compound & system & functional & remark & result \\
\hline
decomposition of MoBr4* to MoBr3* + Br* over silicon-terminated Mo3Si(110) with preadsorbed iodine (5.9 atoms/nm²) & 1.35 nm² cell & harmonic transition-state theory on r²SCAN+rVV10//rev-vdW-DF2 & the same calculation in rev-vdW-DF2 missed its lab check on clean surfaces' barriers; an adsorbed state may be short-lived; may be too fast, as any rise to the separated fragments isn't counted & 200 °C forward rate constant, log10(k/s⁻¹) 4.6; 300 °C forward rate constant, log10(k/s⁻¹) 5.8; 400 °C forward rate constant, log10(k/s⁻¹) 6.6 \\
reaction CoCp(CO)2* → Co(CO)2* + (Cp)* on Si-terminated CoSi2(111) precovered with 6.1 Co per nm² & 1.49 nm² cell & harmonic transition-state theory on optB88-vdW//rev-vdW-DF2 & the same calculation in rev-vdW-DF2 missed its lab check on clean surfaces' barriers; an adsorbed state may be short-lived; it may split as it lands; may be too fast, as any rise to the separated fragments isn't counted; DFT didn't follow the whole path & 200 °C forward rate constant, log10(k/s⁻¹) 4.8; 300 °C forward rate constant, log10(k/s⁻¹) 6.4; 400 °C forward rate constant, log10(k/s⁻¹) 7.5 \\
the reaction Ti(N(CH3)2)3(Cp)* → Ti(N(CH3)2)3* + (Cp)* on Si-terminated C49-TiSi2(021) (axes a < c < b) & - & harmonic transition-state theory on RPBE//rev-vdW-DF2 & only an estimate, as no saddle converged; the reactant is unbound in this method, so this means little & 200 °C forward rate constant, log10(k/s⁻¹) 0.3; 300 °C forward rate constant, log10(k/s⁻¹) 2.6; 400 °C forward rate constant, log10(k/s⁻¹) 4.1 \\
the reaction cyclo[C(O)CHCH2CHCHCHCHCH]* → cyclo[CCHCH2CHCHCHCHCH]* + O* on Rh(100) & - & harmonic transition-state theory on optB88-vdW//rev-vdW-DF2 & the same calculation in rev-vdW-DF2 missed its lab check on barriers & 200 °C forward rate constant, log10(k/s⁻¹) -0.6; 300 °C forward rate constant, log10(k/s⁻¹) 1.8; 400 °C forward rate constant, log10(k/s⁻¹) 3.6; 300 °C reverse rate constant per site at unit coverages, log10(k/s⁻¹) 4.8 \\
reaction Pt(CH3)3(Cp)* → Pt(CH2)(CH3)2(Cp)* + H* on Si-terminated PtSi(011) (axes b < a < c) precovered with 5.7 I per nm² & 1.58 nm² cell & harmonic transition-state theory on RPBE//rev-vdW-DF2 & the surface itself rearranges; may be too fast, as any rise to the separated fragments isn't counted; the reactant is unbound in this method, so this means little & 200 °C forward rate constant, log10(k/s⁻¹) -20.9; 300 °C forward rate constant, log10(k/s⁻¹) -15.3; 400 °C forward rate constant, log10(k/s⁻¹) -11.3 \\
the reaction SiH2C(CH3)(NCH3)2* → Me-amd* + SiH2* on Ni/Si-terminated NiSi(010) (axes b < a < c) & Me-amd: N,N'-dimethylacetamidinate & harmonic transition-state theory on r²SCAN+rVV10//rev-vdW-DF2 & the same calculation in rev-vdW-DF2 missed its lab check on barriers & 200 °C forward rate constant, log10(k/s⁻¹) 9.2; 300 °C forward rate constant, log10(k/s⁻¹) 9.9; 400 °C forward rate constant, log10(k/s⁻¹) 10.4; 300 °C reverse rate constant per site at unit coverages, log10(k/s⁻¹) -0.2 \\
CH3CH2OH* dissociation to CH3CH2O* + H* on CO/Ir(111) with 7.8 CO species/nm² & 1.03 nm² cell & harmonic transition-state theory on rev-vdW-DF2 & this method missed its lab check on clean surfaces' barriers; the layer rearranges into a higher form than its reference, and a lower one may exist & 200 °C forward rate constant, log10(k/s⁻¹) 6.6; 300 °C forward rate constant, log10(k/s⁻¹) 7.7; 400 °C forward rate constant, log10(k/s⁻¹) 8.4; 300 °C reverse rate constant per site at unit coverages, log10(k/s⁻¹) 8.8 \\
dissociation of adsorbed SiH2I2 into SiH2I* and I* on Si-terminated NbSi2(10-12) bearing 3.9 N(CH3)2 per nm² & 1.53 nm² cell & harmonic transition-state theory on rev-vdW-DF2 & this method missed its lab check on clean surfaces' barriers; an adsorbed state may be short-lived; it may split as it lands; the layer rearranges into a higher form than its reference, and a lower one may exist; only an estimate, as no saddle converged & 200 °C forward rate constant, log10(k/s⁻¹) 4.6; 300 °C forward rate constant, log10(k/s⁻¹) 6.0; 400 °C forward rate constant, log10(k/s⁻¹) 6.9 \\